| Formula | Space group | Case | Functional | Remark | Result |
|---|---|---|---|---|---|
| Cd2STe | R3m | R3m order with 50% unlike pairs | SevenNet-l3i5 (machine-learned potential) | - | volume 31.0 Å³ per atom |
| CdSiN2 | I-42d, no. 122 | +2.4% (001) biaxial strain | HSE06 | - | mean electron effective mass 0.33 electron masses |
| SrGeF | R-3m | - | PET-MAD-S 1.6 (machine-learned potential) | - | bulk modulus 60 GPa |
| Zr2RhNiCu2In2 | P-4m2 | - | PET-OMat-S (machine-learned potential) | - | shear modulus (Hill average) 38.63 GPa; Young's modulus (Hill average) 105.5 GPa; elastic constant C11 197.6 GPa; elastic constant C12 73.51 GPa; elastic constant C13 119.8 GPa; elastic constant C33 155.8 GPa |
| PtNi4 | I4/m | +1.6% biaxial strain in the (001) plane | MACE-MPA-0 (machine-learned potential) | - | volume 12.1 Å³ per atom |
| Sr2RuPdZn | Imm2, no. 44 | - | vdW-DF2 | - | density of states within about 0.2 eV of the Fermi level 0.589 states/eV per atom |
| Mn3FeRu12 | Im-3m, no. 229 | - | PBEsol | - | volume 12.8 Å³ per atom |
| KHgCl3 | Pm-3m | - | HSE06 | - | longitudinal speed of sound in a polycrystal 3.454 km/s; transverse speed of sound in a polycrystal 1.629 km/s; elastic Debye temperature 176.7 K |
| In5N4P | R3m | - | r2SCAN | - | lattice constant a 3.639 Å; lattice constant c 45.48 Å; density 6.315 g/cm³; mean distance to the nearest neighbour 2.199 Å |
| ordered KSbS0.5Se1.5 | P1, no. 1 | P = 2 GPa | PBEsol | - | calculated smallest direct gap 0.785 eV |
| Hf2Co6B | Fm-3m, no. 225 | - | WC | - | net magnetic moment 0.25 μB per atom |
| Sr2Ca3Ni2 | C2/m | on the lattice of Sr2Ca3Pt2 | r2SCAN | - | mean distance to the nearest neighbour 3.002 Å; mean distance from the Ni site to its 7 nearest neighbours 3.048 Å |
| CeCuHf2N4 | Cmcm, no. 63 | - | HSE06 | - | net magnetic moment 0.10 μB per atom |
| Y2ErZn6Al6 | Fmmm | - | PET-OMat-S (machine-learned potential) | - | bulk modulus 81 GPa |
| CaAuZn2Ga | I4mm, no. 107 | - | rev-vdW-DF2 | doubtful: it includes the strain energy of another functional's geometry | formation energy -0.44 eV per atom |
| VInSbF6 | P3, no. 143 | parallel spin alignment | r²SCAN+rVV10 | - | net magnetic moment 0.33 μB per atom |